We ran hybrid DFT (HSE06) on Ca<sub>Hf</sub>-W<sub>Hf</sub> in m-HfO<sub>2</sub> (charge state +1, total spin 1/2, approximate point group C1) (remark: this charge is never the stable one) and found that its N↑ − N↓ summed over all Ca atoms is 0.00 electrons, its N↑ − N↓ summed over all Hf atoms is -0.03 electrons, its N↑ − N↓ summed over all O atoms is 1.03 electrons and its N↑ − N↓ summed over all W atoms is 0.00 electrons.